DFT results

HSE06 hybrid DFT run on cubic AlGa7As8 (F-43m, no. 216), Sc-for-Ga substitution, an ordered alloy, on the 24g site with 4 As neighbours at a mean 2.46 Å finished: shortest Sc–As bond length, q = 0 = 2.58 Å, Sc off-site displacement, q = 0 = 0.07 Å